First-principles data

The reaction Si-H* + B2H6 → Si-B2H5* + H2 (ligand exchange on a hydrogen-ended surface) on Si(100)-(2×1), with one H on each dimer atom (1.18 nm² cell) was studied in RPBE//r²SCAN+rVV10 (remark: not checked against measurements), where its adsorption energy before reaction (negative if bound) equals 0.18 eV.